DFT results

| formula | space group | system | functional | mean distance from Ag to its 2 nearest neighbours [Å] |
|---|---|---|---|---|
| Cs$_{2}$AgAuO$_{2}$ | Amm2 | 2/2 superlattice | r2SCAN | 2.060 |